Computed values

With r2SCAN+rVV10 with HSE06 band edges, we obtain for the hexagonal ZnO(10-10)/rhombohedral ZnPdF6(01-12) heterojunction a valence offset (film less substrate) of 2.44 eV and a conduction offset (film less substrate) of 1.06 eV.